SevenNet-l3i5 (machine-learned potential) run on Si4C3Ge (#156) (remark: doubtful: it includes the strain energy of another functional's geometry) finished: formation energy = 0.03 eV per atom
DFT-LDA run on PtMoSe4 (#10) (remark: doubtful: it includes the strain energy of another functional's geometry) finished: formation energy = -0.22 eV per atom
DFT (PBEsol) run on Sn5Pb3 (#21) finished: formation energy = 0.03 eV per atom
DFT (PBEsol) run on NiPtSi4 (#166) finished: formation energy = -0.45 eV per atom
PW91 run on MgCdZn2Se4 (Cm) (remark: doubtful: it includes the strain energy of another functional's geometry) finished: formation energy = -0.82 eV per atom
LAK run on rhombohedral PbCsF3 finished: formation energy = -2.87 eV per atom
r2SCAN meta-GGA run on In3PAs2 (#25) finished: formation energy = -0.38 eV per atom
PET-MAD-S 1.6 (machine-learned potential) run on HgCd2MgSe4 (#38) finished: formation energy = -0.81 eV per atom
PBE+U run on LiCaFeF6 (P-31c) finished: formation energy = -3.34 eV per atom
DFT (PBEsol) run on VTi3Si4 (#6) finished: formation energy = -0.74 eV per atom
PET-OMAD-S (machine-learned potential) run on Ga3Al2N3As2 (#160) (remark: doubtful: it includes the strain energy of another functional's geometry) finished: formation energy = -0.19 eV per atom
DFT (PBEsol) run on VTi3O8 (#65), starting from Cmmm polymorph 1 finished: formation energy = -2.92 eV per atom
r²SCAN+rVV10 run on PtVTe4 (#10) (remark: doubtful: it includes the strain energy of another functional's geometry) finished: formation energy = -0.39 eV per atom
SevenNet-l3i5+D3(BJ) (machine-learned potential) run on PtZrS4 (#10) finished: formation energy = -0.99 eV per atom
DFT (PBE) run on Nb3CO2 (#164) (remark: doubtful: it includes the strain energy of another functional's geometry) finished: formation energy = -1.22 eV per atom
SCAN run on Sc2YN3 (#10) (remark: doubtful: it includes the strain energy of another functional's geometry) finished: formation energy = -2.10 eV per atom
revTPSS run on Sn4S5Se3 (#6), Pm-ordered, unlike-pair fraction 46% (remark: doubtful: it includes the strain energy of another functional's geometry) finished: formation energy = -0.43 eV per atom
r2SCAN meta-GGA run on YScGaN3 (P3m1) finished: formation energy = -1.39 eV per atom
DFT-LDA run on Zr2HfO6 (#71) finished: formation energy = -3.90 eV per atom
PET-OMat-S (machine-learned potential) run on Hf2GeSn (#160) finished: formation energy = 0.06 eV per atom
vdW-DF2 run on AlCaLiF6 (#162) (remark: doubtful: it includes the strain energy of another functional's geometry) finished: formation energy = -3.63 eV per atom
PBE+U run on AuCrNa4O5 (#63) finished: formation energy = -1.63 eV per atom
AM05 run on Na2OsSe4 (P-62m) (remark: doubtful: it includes the strain energy of another functional's geometry) finished: formation energy = -0.31 eV per atom
DFT (PBEsol) run on Re2W (#69) finished: formation energy = 0.20 eV per atom